DFT results

* CaGaO(BO3) (Ccc2): DD-r²SCANH with spin-orbit coupling bandgap difference (lowest direct − fundamental, DD-r2SCANH) 0.06 eV
* triclinic AgAsRb₂S₄ (P-1): DD-r²SCANH with spin-orbit coupling bandgap difference (lowest direct − fundamental, DD-r2SCANH) 0.05 eV
* triclinic CaGe₇P₁₀ (P1): DD-r²SCANH with spin-orbit coupling bandgap difference (lowest direct − fundamental, DD-r2SCANH) 0.14 eV
* monoclinic MgSe₃Zn₂ (Cc): DD-r²SCANH with spin-orbit coupling bandgap difference (lowest direct − fundamental, DD-r2SCANH) 0.00 eV
* orthorhombic BaO₄Y₂ (Pnma): DD-r²SCANH with spin-orbit coupling bandgap difference (lowest direct − fundamental, DD-r2SCANH) 0.00 eV
* orthorhombic B₁₁Ba₄FO₂₀ (Cmc2₁): DD-r²SCANH with spin-orbit coupling bandgap difference (lowest direct − fundamental, DD-r2SCANH) 0.00 eV
* orthorhombic GaNaO₄Si (Pna2₁): DD-r²SCANH with spin-orbit coupling bandgap difference (lowest direct − fundamental, DD-r2SCANH) 0.05 eV
* monoclinic Ag₂CdSeSiTe₃ (Cm): DD-r²SCANH with spin-orbit coupling bandgap difference (lowest direct − fundamental, DD-r2SCANH) 0.00 eV
* tetragonal O₂Sm₂Te (I4/mmm): DD-r²SCANH (remark: 4f levels left out) bandgap difference (lowest direct − fundamental, DD-r2SCANH) 0.92 eV
* rhombohedral NdRbSe₂ (R-3m): DD-r²SCANH (remark: 4f levels left out) bandgap difference (lowest direct − fundamental, DD-r2SCANH) 0.61 eV
* orthorhombic AsO₂ (Pnma): DD-r²SCANH with spin-orbit coupling bandgap difference (lowest direct − fundamental, DD-r2SCANH) 0.23 eV
* cubic ordered Mg₀.₇₅Zn₀.₂₅Te (P-43m): DD-r²SCANH with spin-orbit coupling bandgap difference (lowest direct − fundamental, DD-r2SCANH) 0.00 eV
* 1T-Se₂Sn (P-3m1): DD-r²SCANH with spin-orbit coupling bandgap difference (lowest direct − fundamental, DD-r2SCANH) 0.62 eV
* defect chalcopyrite Ga₂HgTe₄ (I-4): DD-r²SCANH with spin-orbit coupling bandgap difference (lowest direct − fundamental, DD-r2SCANH) 0.00 eV
* orthorhombic Cd₂SeTe₂Zn (Imm2): DD-r²SCANH with spin-orbit coupling bandgap difference (lowest direct − fundamental, DD-r2SCANH) 0.00 eV
* monoclinic O₄SnZr (P2/c): DD-r²SCANH with spin-orbit coupling bandgap difference (lowest direct − fundamental, DD-r2SCANH) 0.17 eV